Calculated properties

## H₃PO₄-assisted hydrolysis of the Si–O bond in the silicon oxynitride cluster model SiF₃-OSi(NH₂)₃ in aqueous solution, 1 M etchant, 3 more waters treated explicitly, associative channel
PBE0-D3(BJ)/SMD//B3LYP-D4 results
remark: this method missed its lab check; in ωB97M-V/SMD it lies below a neighboring minimum, so is no barrier from that side
TS3 free energy referenced to the free reactants (H transfer, 25 °C): -28.4 kJ mol⁻¹
ΔG(TS4) vs. separated reactants (H transfer, 25 °C): -0.2 kJ mol⁻¹

## the aqueous cleavage of the Si-Si bond of SiH(OSiH3)2-SiH3 (a cluster model of silicon's native oxide) by water, 3 further explicit waters, in pure water, associative path
LC-ωPBE-D3(BJ)/SMD//B3LYP-D4 results
remark: this method missed its lab check; in ωB97M-V/SMD it lies below a neighboring minimum, so is no barrier from that side
G(TS3, 2 H transfers) − ΣG(isolated reactants) at 25 °C: 72.1 kJ mol⁻¹

## aqueous reaction of the HF₂⁻ ion with NbO(OH)₂-NHNbO(OH)₂ (a model cluster for the oxidised surface of niobium nitride) that breaks the Nb–N bond, 3 added explicit waters, c(etchant) = 1 mol/L, via initial addition of the new group to the metal
r²SCAN-D4/SMD//B3LYP-D4 results
remark: this method missed its lab check; no saddle was found, so a constrained structure stands in for it; includes the metal's uptake of water; the metal may hold too few waters; forms with a further bridge, which can be much lower, were left out
ΔG‡ for Nb-N bond cleavage via TS3 measured from the separated reactants at 25 °C: -91.7 kJ mol⁻¹

## aqueous-phase scission of the silicon–nitrogen bond in Si(CH₃)(OH)₂-NHSiH₃ (a molecular model for SiCN) by the F⁻ ion, 1 M etchant, 3 more waters treated explicitly, associative channel
DLPNO-CCSD(T)/CBS//B3LYP-D4 plus ωB97M-V/SMD solvation results
remark: this method missed its lab check; in ωB97M-V/SMD it lies below a neighboring minimum, so is no barrier from that side
Gibbs energy ΔG at 25 °C of transition state 3 (silicon–nitrogen bond cleavage accompanied by hydrogen transfer) referenced to infinitely separated reactants: 72.0 kJ mol⁻¹